Simulation summary

adsorption of NF3 on Ta-terminated θ-TaN(0001) (bare) (coverage 1.12 per nm², intact) was studied in r2SCAN+rVV10 (remark: the surface is metastable, as it has a lower form; at best metastable, as a reacted form is lower in r2SCAN+rVV10), where its shortest bond from adsorbate N to surface Ta equals 2.33 Å and its largest change in F-N bond length on adsorption equals 0.016 Å.
NH2(ads) on clean Ta(110) (coverage 0.81 per nm², intact) was studied in rev-vdW-DF2, where its shortest bond from adsorbate N to surface Ta equals 2.25 Å.